We ran WC on SrPt3B (P4mm) (on the lattice of CaPt3B) and found that its electronic density of states near the Fermi level (within about 0.2 eV) is 0.342 states/eV per atom.
When Fe2WCSn (P4/mmm) ((001)-plane biaxial strain: -2%) is calculated with HSE06, the electronic density of states near the Fermi level (within about 0.2 eV) is 0.330 states/eV per atom, the spin polarization around the Fermi energy is -76.13 % and the largest local spin magnetic moment μ_spin is 2.358 Bohr magnetons.
When Mo2GaC MAX phase is calculated with LDA, the electronic density of states near the Fermi level (within about 0.2 eV) is 0.578 states/eV per atom.
We ran r²SCAN on Ag5Ga4 (I4/mmm) and found that its electronic density of states near the Fermi level (within about 0.2 eV) is 0.296 states/eV per atom.